DFT results

| Compound | System | Functional | Remark | Result |
|---|---|---|---|---|
| CH3CH2CH2CH2 adsorbed on the Co/Si-terminated CoSi2(110) surface | - | r2SCAN+rVV10//rev-vdW-DF2 | the same calculation in rev-vdW-DF2 missed its lab check | formation energy with CH4(g) and H2(g) as reference states 2.00 eV |
| COOH adsorbed on Ru(0001) | - | r2SCAN+rVV10//rev-vdW-DF2 | the same calculation in rev-vdW-DF2 missed its lab check | ΔE_f (vs. H2O(g), CH4(g), H2(g)) 1.11 eV |
| interstitial chlorine in amorphous Ga2O3 | at a site where it rests at charge -1 as a chloride ion, with Cl bonded to Ga at 2.38 Å, Ga at 2.54 Å, Fermi level at the conduction band minimum, against ½Cl2 | HSE06 (relaxed in HSE06) | a learned potential made the glass; not checked against measurements; one site in one model | E_form, charge state -1 -1.35 eV |
| Al(C2H5)Br adsorbed on Al/Sc-terminated Al3Sc(111) | - | optB88-vdW//rev-vdW-DF2 | the same calculation in rev-vdW-DF2 missed its lab check | E_form using solid Al and HBr, CH4 and H2 gases as references -1.24 eV |